DFT results

Formula  Space group  Case  Theory  Remark  Result
(100) CoLaSb2 surface  No. 129  8.7 Å film  PBEsol  -  density of states within about 0.2 eV of the Fermi level 0.547 states/eV per atom; spin polarisation near the Fermi level -2.64 %; largest spin moment on one atom 0.702 μB
Sc6Zr3SO2  C2/m  -  r²SCAN  -  formation energy -1.34 eV/atom
Ge4SSe3  No. 36  two-dimensional crystal, 2 layers  HSE06  -  calculated smallest direct gap 1.695 eV; hole mass (harmonic mean over directions) 0.286 m_e
anti-CdI2-type dititanium oxide  No. 164  B substituting for O (B_O), 1 in 9  PBEsol  -  density of states within about 0.4 eV of the Fermi level 0.581 states/eV per atom
(0001) CoFe6 surface  No. 166  5.7 Å film  HISS  -  calculated band gap 0.00 eV
InNi2Cu  No. 63  -  TPSS  doubtful: it includes the strain energy of another functional's geometry  energy of mixing from Cu3In and Ni3In in the P63/mmc structure -25.19 meV/atom
Zn3Ni2Pd  No. 123  -  rev-vdW-DF2  doubtful: it includes the strain energy of another functional's geometry  formation energy -0.34 eV/atom
(110) Al3CuFe2 surface  No. 123  6.1 Å film  PBEsol  -  work function 4.80 eV
CsCoCl3  P63/mmc  Ag substituting for Co, 1 in 6  r²SCAN  doubtful: the cell isn't fully relaxed  density of states within about 0.4 eV of the Fermi level 0.581 states/eV per atom; spin polarisation near the Fermi level -84.24 %; net spin moment of the cell 16.05 μB; largest spin moment on one atom 2.686 μB
CuScY  No. 107  neutral Y-on-Sc antisite (Y_Sc), 27-atom cell  r2SCAN+SOC  -  density of states within about 0.4 eV of the Fermi level 1.042 states/eV per atom
dinickel germanide (Ni2Ge)  No. 194  Al substituting for Ni (Al_Ni) (14-fold site), 25% Al  WC  -  density of states within about 0.4 eV of the Fermi level 0.376 states/eV per atom
TaNbCo2Cu2  Cm  -  r2SCAN+rVV10  -  density of states within about 0.4 eV of the Fermi level 1.151 states/eV per atom
(010) K2HSBr surface  No. 11  9.6 Å film  HSE12s  -  electron affinity 1.53 eV
La3Al2Sn2  Immm  (010) surface, 4.6 Å film  r²SCAN  -  work function 3.16 eV
Co5Cr  No. 12  -  r²SCAN  doubtful  lowest optical phonon at the zone centre (negative if imaginary) 182.7 cm⁻¹
HfSn2S2Se4  P3m1  N substituting for S (next to 3 Hf), 1 in 8  PET-OMat-S+D3(BJ) (machine-learned potential)  -  substitution energy 1.39 eV